With r2SCAN+U, we obtain for La3FeO5 (Pmmm) a net spin moment of 0.00 μB/atom.
With r2SCAN+rVV10, we obtain for U3BiN (Pm-3m) a net spin moment of 2.06 μB/atom.
With r²SCAN, we obtain for Ti3Cr3Si2B (P-62m) a net spin moment of 0.50 μB/atom.
With r²SCAN, we obtain for ScVWO7 (P31c) a net spin moment of 0.00 μB/atom.
With r2SCAN+rVV10, we obtain for TlAgF4 (I-4m2) a net spin moment of 0.00 μB/atom.
With r2SCAN+rVV10, we obtain for NbO2 (P21/c) a net spin moment of 0.00 μB/atom.
With r²SCAN, we obtain for NiRh2 (Immm) a net spin moment of 0.56 μB/atom.
Calculations on BaPdTeO5 (Imma) with r2SCAN+rVV10 yield a net spin moment of 0.00 μB/atom.
Calculations on RbLi5Se3 (P-3m1) with r²SCAN yield a net spin moment of 0.00 μB/atom.
Calculations on LuZrNi2H6 (Amm2) with r²SCAN yield a net spin moment of 0.00 μB/atom.
With r²SCAN, we obtain for Heusler Ru2MnSi (Fm-3m) a net spin moment of 0.00 μB/atom.
With PBE, we obtain for Pd8Se (Cmmm) a net spin moment of 0.00 μB/atom.